Computed values

## dissociation of adsorbed CH₃CH₂OH into adsorbed CH₃CH₂O and H on (CH₃)₃CN-precovered Mo(110) (2.9 (CH₃)₃CN per nm²), 1.75 nm² surface supercell
optB88-vdW//rev-vdW-DF2 results
remark: the same calculation in rev-vdW-DF2 missed its lab check on clean surfaces' barriers; any barrier to entering the layer is left out
energy of the transition state relative to the gas-phase reactant: -0.33 eV